crystal; space group; case; functional; remark; maximum zone-center phonon frequency (no LO-TO splitting) [cm^-1]
Li₅Ni; No. 189; lattice fixed to that of Li₅Pd; r2SCAN meta-GGA; without LO-TO splitting; 424